Simulation summary

F-covered α-cristobalite SiO<sub>2</sub>(101), 4.9 F per nm², ligand transfer F* + Htfac → tfac* + HF (tfac = trifluoroacetylacetonate), which hands tfac to a top Si atom (originally bonded to 3 O and 1 F), surface area of 1.63 nm² per cell by r²SCAN+rVV10 => O-Si distance at the transition state (a bond that the reaction forms) 1.69 Å, H-F distance at the transition state (a bond that the reaction forms) 1.11 Å, H-O distance at the transition state (a bond that the reaction breaks) 1.23 Å, F-Si distance at the transition state (a bond that the reaction breaks) 2.14 Å, lower bound on the transition state's imaginary frequency 132 cm-1